DFT results

r2SCAN+rVV10 run on glassy Zn14.1Ga12.8In9.9Al6O57.2 (remark: a learned potential made the glass) finished: ρ = 5.36 g/cm³
r2SCAN+rVV10 run on glassy Zr26.4Al8.3O65.3 (remark: a learned potential made the glass) finished: ρ = 5.04 g/cm³
r2SCAN+rVV10 run on glassy ITZO (In:Sn:Zn = 68:21:11) (remark: a learned potential made the glass) finished: ρ = 6.653 g/cm³, Young modulus = 97.699 GPa, average cation coordination = 5.389, avg. bond length = 2.117 Å, energy of formation = -1.739 eV atom⁻¹
r2SCAN+rVV10 run on glassy germanium-arsenic-selenium (29 at.% Ge, 38 at.% As and 33 at.% Se) (remark: a learned potential made the glass) finished: ρ = 4.75 g/cm³
r2SCAN+rVV10 run on glassy ITO (In:Sn = 82:18) (remark: a learned potential made the glass) finished: ρ = 6.841 g/cm³, Young modulus = 109.643 GPa, average cation coordination = 5.645, avg. bond length = 2.140 Å, energy of formation = -1.784 eV atom⁻¹
r2SCAN+rVV10 run on glassy Ge2Si5Se3 (remark: a learned potential made the glass) finished: ρ = 3.65 g/cm³
r2SCAN+rVV10 run on amorphous Ge50Sb15Sn5Te30 (remark: a learned potential made the glass) finished: ρ = 5.64 g/cm³
r2SCAN+rVV10 run on glassy Hf19.3Si14O66.7 (remark: a learned potential made the glass) finished: ρ = 6.282 g/cm³, Young modulus = 110.153 GPa, average cation coordination = 5.215, avg. bond length = 1.943 Å, energy of formation = -3.364 eV atom⁻¹
r2SCAN+rVV10 run on glassy Si28.6K9.5O61.9 (remark: a learned potential made the glass; the cells have voids) finished: ρ = 2.19 g/cm³
r2SCAN+rVV10 run on glassy Zr19.1Hf7.8La4.4Si2.7O65.9 (remark: a learned potential made the glass) finished: ρ = 6.23 g/cm³
r2SCAN+rVV10 run on glassy germanium-silicon-tellurium (31 at.% Ge, 39 at.% Si and 30 at.% Te) (remark: a learned potential made the glass) finished: ρ = 4.470 g/cm³, Young modulus = 56.994 GPa, mean number of nearest neighbours = 3.387, avg. bond length = 2.487 Å, energy of formation = 0.124 eV atom⁻¹
r2SCAN+rVV10 run on glassy Al22.3Ca10.5Si7.7O59.4 (remark: a learned potential made the glass) finished: ρ = 2.90 g/cm³